First-principles data

We ran DFT (r2SCAN) on SrTi4(AsO4)6 in R-3 and found that its Sr root mean square displacement (1D RMSD) at 298 K is 0.169 Å, its Ti root mean square displacement (1D RMSD) at 298 K is 0.076 Å, its As root mean square displacement (1D RMSD) at 298 K is 0.076 Å and its O root mean square displacement (1D RMSD) at 298 K is 0.115 Å.
When Zr2YN3 in I4/mmm is calculated with DFT (r2SCAN), the Drude plasma frequency is 6.3 eV, the ⟨v_F²⟩^(1/2) is 0.88 ×10⁶ m/s, the N(EF) for both spins is 0.25 per eV per atom, the electron-phonon coupling strength is 0.70, the electron–phonon transport coupling constant λtr is 0.88 and the energy below which phonons contribute 50% of the transport coupling constant λtr is 24 meV.